brookite TiO2(010) (Pbca, free-standing slab, 2 cation layers), indexing cell: 9.2 × 5.4 × 5.1 Å, adsorbates: none by one-shot HSE06 on r²SCAN+rVV10 orbitals and geometries (remark: not checked against measurements; the film left that phase as it relaxed, and what it became depends on the search; these methods wrongly put other TiO2 phases below rutile) → relative energy E_rel (bulk P42/mnm rutile = 0) 529.0 meV per cation